r²SCAN gives NaLaTa2O7 in P4122 a magnetic moment per atom of 0.00 μB per atom.
r2SCAN+rVV10 predicts that SrEr2Te4 in No. 10 (remark: 4f moments left out) has a magnetic moment per atom of 0.00 μB per atom.
HSE gives SrMg2N2 in No. 62 a magnetic moment per atom of 0.00 μB per atom.
r²SCAN gives Zr3Ir3SiP2 in No. 189 (remark: the magnetic order is undecided) a magnetic moment per atom of 0.07 μB per atom.
r²SCAN gives FeNiB in P4/mbm a magnetic moment per atom of 0.89 μB per atom.
r²SCAN predicts that Zr3Ta8C7 in No. 12 has a magnetic moment per atom of 0.00 μB per atom.
r2SCAN+rVV10 gives MgZnSn2Sb4 in No. 121 a magnetic moment per atom of 0.00 μB per atom.
r²SCAN predicts that MoCoSi in No. 189 has a magnetic moment per atom of 0.52 μB per atom.
r2SCAN+rVV10 predicts that LiCaGaN2 in No. 14 has a magnetic moment per atom of 0.00 μB per atom.
r²SCAN gives Y2Bi12ScIrO24 in No. 148 a magnetic moment per atom of 0.00 μB per atom.
HSE gives CdZn2Ga4Ge3N10 in No. 4 a magnetic moment per atom of 0.00 μB per atom.
r²SCAN predicts that KW4N6 in Pmm2 has a magnetic moment per atom of 0.00 μB per atom.
r2SCAN+U gives CuMg6Ni11O18 in No. 1 a magnetic moment per atom of 0.00 μB per atom.
vdW-DF-cx predicts that Ta2ReAu2 in No. 139 has a magnetic moment per atom of 0.00 μB per atom.
r2SCAN+rVV10 gives In4SbAs3 in No. 215 a magnetic moment per atom of 0.00 μB per atom.
r²SCAN predicts that IrPtZnAl in F-43m has a magnetic moment per atom of 0.00 μB per atom.
r²SCAN predicts that Cu2Zn7Se8 in No. 44 has a magnetic moment per atom of 0.00 μB per atom.
r²SCAN gives Ba5Tl3O in No. 129 a magnetic moment per atom of 0.00 μB per atom.
r²SCAN predicts that ScNiPt6 in Fm-3m (remark: the magnetic order is undecided) has a magnetic moment per atom of 0.25 μB per atom.
r2SCAN+rVV10 predicts that Tl2CuVSe4 in No. 70 has a magnetic moment per atom of 0.00 μB per atom.
HSE predicts that GdCuO2 in No. 166 has a magnetic moment per atom of 0.00 μB per atom.
r²SCAN gives RhIrP in No. 216 a magnetic moment per atom of 0.00 μB per atom.
r2SCAN+rVV10 predicts that NaMg4Ti in No. 51 has a magnetic moment per atom of 0.00 μB per atom.
r²SCAN predicts that CoNi2 in No. 194 has a magnetic moment per atom of 1.11 μB per atom.
GGA-PBEsol predicts that stannite Cu2HgSiTe4 has a magnetic moment per atom of 0.00 μB per atom.
r²SCAN predicts that La4C9 in I-43d has a magnetic moment per atom of 0.00 μB per atom.
HSE predicts that In3GaO6 in No. 206 has a magnetic moment per atom of 0.00 μB per atom.
r²SCAN predicts that GeTa13Mo7Se39 in No. 6 has a magnetic moment per atom of 0.00 μB per atom.
r2SCAN+U gives W2SiO6 in No. 62 a magnetic moment per atom of 0.00 μB per atom.
r²SCAN gives Ni9Pd2B10 in C2/m a magnetic moment per atom of 0.00 μB per atom.
GGA-PBEsol gives dizirconium trioxide (Zr2O3) in No. 115 a magnetic moment per atom of 0.00 μB per atom.
r2SCAN+rVV10 gives Cs2Cd3S4 in No. 132 a magnetic moment per atom of 0.00 μB per atom.